We ran r2SCAN+U on F6Fe2Li in P3, trigonal and found that its calculated band gap is 0.9 eV. When CrCs4P4Si in C2/m, monoclinic is calculated with r2SCAN+rVV10, the calculated band gap is 0.4 eV. We ran r2SCAN on WO3 in P4/nmm and found that its calculated band gap is 0.9 eV. Experimentally, WO3 (phase not stated) has a band gap of 2.8 eV (orthorhombic). When F6VZr in Fm-3m, cubic is calculated with HSE06, the calculated band gap is 3.2 eV. We ran HSEsol on F5RbTl4 in I4/mmm, tetragonal and found that its calculated band gap is 3.6 eV. When As2Na2OV2 in I4/mmm, tetragonal is calculated with HSE06, the calculated band gap is 0.0 eV. When F4MnV in Cmmm, orthorhombic is calculated with r2SCAN+rVV10, the calculated band gap is 1.4 eV. When Hg2PuF8 in C2 is calculated with HSE06, the calculated band gap is 3.7 eV. We ran r2SCAN on AlCo3Zr2 in P-3m1, trigonal and found that its calculated band gap is 0.0 eV. When In2PdS4 in I4/m, tetragonal is calculated with r2SCAN, the calculated band gap is 2.1 eV. When AuBr4Cs2 in Cmmm, orthorhombic is calculated with HSE06, the calculated band gap is 0.8 eV. We ran HSE06 on Be4KN4Y in P4/nbm, tetragonal and found that its calculated band gap is 3.4 eV. We ran r2SCANh on Ba3ZnSb2O9 in P63/mmc and found that its calculated band gap is 4.1 eV. We ran HSE06 on BaSiO3 in P212121 and found that its calculated band gap is 6.3 eV. We ran r2SCAN on CuFeO5V in C2/c, monoclinic and found that its calculated band gap is 0.9 eV. We ran r2SCAN on nickelic oxide (Ni2O3) in C2/m, monoclinic and found that its calculated band gap is 0.0 eV.